With transition-state theory on optB88-vdW//r2SCAN+rVV10, we obtain for the reaction [C6H6N]H* + Ru(EtCp)2 → [C6H6N]Ru(EtCp)* + EtCpH (Ru(EtCp)2 = bis(ethylcyclopentadienyl)ruthenium) at a full inhibitor layer of aniline (bound by aniline → aniline*; 3.3 per nm²), less one molecule per cell, on a-HfO2 surface covered with fluorine at 6.7 atoms/nm² (cell footprint 1.19 nm², gas pressure set to 10 Pa) (remark: not checked against measurements; an unconfirmed saddle; one patch of a glass that a learned potential made; other bonds change too; the slab has a lower form; with estimated vibrations) a log10 of the net rate per site in s⁻¹ at 150 °C, ignoring competing reactions of -21.8, a log10 of the net rate per site in s⁻¹ at 250 °C, ignoring competing reactions of -17.1 and a log10 of the net rate per site in s⁻¹ at 350 °C, ignoring competing reactions of -14.5.